Calculated properties

HgInTeI [P3m1, No. 156], -1.6% isotropic strain within the (0001) plane
functional: DD-RSH-CAM
calculated band gap: 2.03 eV